Compound	Space group	Case	Theory	Remark	Result	observed
diniobium carbide	P-3m1	+2.4% (0001) biaxial strain, out-of-plane dimension fixed	PBE	without LO-TO splitting	top zone-centre optical mode 566 cm⁻¹	-
Sr4RuIrO8	C2/m	under biaxial strain of -3% in the (010) plane	r2SCAN	-	mean density of states in a window of roughly ±0.4 eV centred on EF 0.301 states/eV per atom; spin polarization near the Fermi level 6.62 %	-
InAl3	P6_3/mmc	-	PBE	-	computed energy gap 0.0 eV	-
L12 PdCu3	Pm-3m	under biaxial strain of -1% in the (111) plane	r2SCAN	-	lowest ω_opt(Γ) (< 0 if imaginary) 148.5 cm⁻¹	-
HfTiMo2Si4	Pmm2	-	r2SCAN	-	formation enthalpy -0.3 eV per atom	-
MgCdS2	R-3m	under biaxial strain of -0.75% in the (0001) plane	LDA	-	electron effective mass m* 0.27 m0	-
zirconium nitride	P6_3/mmc	under biaxial strain of -3% in the (0001) plane	PBEsol	-	out-of-plane strain normal to (0001) 1.699 %	-
In2PSb	R3m	+4.5% shear deformation between [1-100] and [11-20]	PBEsol	-	computed energy gap 0.0 eV	-
AgNiFeF6	P42nm	-	PBE+U	-	largest local magnetic moment (spin contribution) 4.400 μB	-
indium monotelluride	C2/m	under biaxial strain of -0.75% in the (001) plane	PBE+D3(BJ)	-	longest center-to-vertex distance in the Te coordination polyhedron 2.917 Å; out-of-plane strain normal to (001) 1.490 %	-
YSc2N3	P-3m1	+2% strain applied along the [0001] axis	r2SCAN	without LO-TO splitting	top zone-centre optical mode 626 cm⁻¹	-
AlBN2	P3m1	-	optB88-vdW	doubtful: it includes the strain energy of another functional's geometry	formation enthalpy -0.8 eV per atom	-
Si5C3Ge2	R3m	P = 5 GPa	PBEsol	-	volumetric strain -3.647 %	-
Ga4TeSe2S	-	sheet	GLLB-SC	-	electron effective mass m* 0.23 m0	-
Co9PtNi2	P4/mmm	+4.5% biaxial strain in the (001) plane, other dimensions held	PBEsol	doubtful	energy relative to the unstrained structure 62.21 meV atom⁻¹	-
tin	Immm	P = 1 GPa	PBE	-	mean density of states in a window of roughly ±0.4 eV centred on EF 0.503 states/eV per atom; G_VRH 6.91 GPa; modulus of elasticity (Hill average) 19.86 GPa; isotropic Poisson ratio (VRH) 0.436; speed of sound (longitudinal, polycrystalline) 2.908 km s⁻¹; shear sound speed (polycrystalline) 0.980 km s⁻¹	Sn (I41/amd) at ambient pressure: Young's modulus = 55 GPa (polycrystal, rolled), Poisson's ratio = 0.33 (293 K, annealed), transverse speed of sound = 1.67 km/s (293 K, isotropic solid); Sn (tetragonal, I41/amd) at ambient pressure: shear modulus = 20.4 GPa (polycrystal), longitudinal speed of sound = 3.293 km/s (polycrystal)
VMoN2	R-3m	-	AM05	doubtful	computed energy gap 0.0 eV	-
tungstenite (tungsten disulfide)	P6_3/mmc	-0.75% strain applied along the [11-20] axis	SevenNet-l3i5+D3(BJ) (machine-learned potential)	-	energy relative to the unstrained structure 0.508 meV atom⁻¹; uniaxial stress (tension positive) -1.247 GPa	-
HfTi2Ni3Sn3	Imm2	-	PBE	-	mh* (harmonic average over directions) 0.816 m0	-
LiMg6AlO8	P4/mmm	-	MACE-MPA-0 (machine-learned potential)	-	volume per atom 9 Å3/atom	-
Hf2ZrS4Se2	-	sheet, εxx = +3.2%, other strain components zero, x ∥ shortest lattice vector	r2SCAN	-	energy relative to the unstrained structure 9.649 meV atom⁻¹; 2D uniaxial stress σ (positive in tension) 2.434 N/m	-
Ag2CdVF7	Imma	-	PBE+U	-	largest local magnetic moment (spin contribution) 1.900 μB	-
W2MoReS8	P3m1	-	LDA	doubtful: it includes the strain energy of another functional's geometry	formation enthalpy -0.9 eV per atom	-
Ba2TiSnO6	P4/mmm	under biaxial strain of -3% in the (110) plane	PBE	-	volume per atom 13 Å3/atom	-
ZrSSe	-	sheet, both in-plane lattice constants changed by +0.5%	SevenNet-0 (machine-learned potential)	without LO-TO splitting	top zone-centre optical mode 307 cm⁻¹	-
SiSn	Pm-3m	-	GFN1-xTB (tight binding)	-	volume per atom 17 Å3/atom	-
BeVMn	Ama2	-	LDA	-	mean density of states in a window of roughly ±0.4 eV centred on EF 0.850 states/eV per atom	-
beta-Si3N4	P63/m	-1.2% biaxial strain in the (0001) plane	non-SCC DFTB (tight binding)	-	lowest ω_opt(Γ) (< 0 if imaginary) 121.1 cm⁻¹	-
ScInO3	R-3c	-	SevenNet-0 (machine-learned potential)	without LO-TO splitting	top zone-centre optical mode 599 cm⁻¹	-
Al3PAs2	Imm2	P = 1.5 GPa	CHGNet 0.3.0 (machine-learned potential)	without LO-TO splitting	top zone-centre optical mode 319 cm⁻¹	-
rock-salt zirconium carbide	-	-	PBEsol	-	mean density of states in a window of roughly ±0.2 eV centred on EF 0.153 states/eV per atom; Fermi velocity averaged over the Fermi surface 5.573 10⁵ m/s; G_VRH 169.8 GPa; modulus of elasticity (Hill average) 411.0 GPa; elastic stiffness coefficient c11 498.2 GPa; elastic stiffness coefficient c12 105.9 GPa	shear modulus = 170 GPa (single crystal), Young's modulus = 390 GPa (cubic, 300 to 700 K), C11 = 472 GPa (cubic, single crystal, 298 K), C12 = 98.7 GPa (rock salt, single crystal)
Pb3STe2	I4/mmm	+1.6% biaxial strain in the (001) plane	PBE	doubtful	mh* (harmonic average over directions) 0.169 m0	-